| compound | case | theory | result |
|---|---|---|---|
| gaseous IrCp(NCMe)⁻ | doublet, anion of: (acetonitrile)(cyclopentadienyl)iridium | ωB97X-D3(BJ) | distance between the iridium and nitrogen atoms 2.065 Å; Cp–Ir–N bond angle 158 ° |
| product complex of the gas-phase protolysis Ir(Me-amd)(CO)2 + HI → IrI(CO)2 + HMe-amd | singlet; HMe-amd: N,N'-dimethylacetamidine, Me-amd: N,N'-dimethylacetamidinate | ωB97X-D3(BJ) | distance between the Ir and N atoms whose bond is broken in the reaction 2.11 Å; MBO of the Ir–N bond that breaks in the reaction 0.47; distance between the H and I atoms whose bond is broken in the reaction 3.32 Å; MBO of the H–I bond that breaks in the reaction 0.00; iridium–iodine distance for the bond that the reaction forms 2.63 Å; Mayer bond order for the iridium–iodine bond established in the course of the reaction 0.76 |